First-principles data

formula, space group, system, method, electron effective mass [m_e]
triclinic C22H32Se4, No. 2, -, HSE06+D3(BJ), 4.96
trigonal Al1 As1 Cs1 H1, No. 156, (0001)-plane biaxial strain: +1.6%, TM, 0.20
rhombohedral Cd4 Se1 Te4 Zn1, No. 160, -, DFT (PBEsol), 0.05
triclinic Cd2 Hg1 S4 Zn1, No. 1, -, r2SCAN meta-GGA, 0.13